Computed values

## PPd4 [Cmmm], (110)-oriented surface
r²SCAN results
γ_surf: 1.36 J m⁻²

## BiCl6Na [R-3], (01-12)-oriented surface
vdW-DF3-opt2 results
remark: may be polar
γ_surf: 0.15 J m⁻²

## HfPt3 [P6_3/mmc], (10-10)-oriented surface
r²SCAN results
γ_surf: 1.99 J m⁻²

## Ca4LaO5 [I4/m], (310) surface
r²SCAN results
γ_surf: 0.62 J m⁻²